First-principles data

crystal & case & functional & remark & result \\
\hline
silicon & $\mathrm{C_{Si}}$–$\mathrm{S_{Si}}$ complex, charge state +1, C_3v symmetry & DFT (r2SCAN) & - & ⟨d(C–Si)⟩ (defect C, 3 neighbors, 64-site cell, 1 k-point) 1.914 Å; ⟨d(S–Si)⟩ (defect S, 3 neighbors, 64-site cell, 1 k-point) 2.315 Å; total spin magnetic moment 1 Bohr magnetons \\
m-hafnia & $\mathrm{W_{Hf}}$, charge -2, spin 1, about C1 symmetry, nucleus: W with 6 O at 2.03 to 2.36 Å, part of the defect and with the most spin & PBEsol on HSE06 geometries & transition-metal guests' couplings missed their lab check; this charge is never the stable one; much of the isotropic part may be the PAW potential's error; the PAW potential made test molecules' isotropic parts too large; the orbital term is left out, and may be large; the isotropic part lacks core polarization & isotropic hyperfine parameter a for ¹⁸³W -81.5 MHz \\